DFT results

[r²SCAN+D4] Ni₃CrMo₂O₁₂ (space group P-1): energy of formation = -1.80 eV per atom